DFT results

According to PET-OMat-S (machine-learned potential), tetragonal CdCu$_{2}$O$_{3}$ (I-4m2) has a mean atomic volume of 12.7 Å3/atom.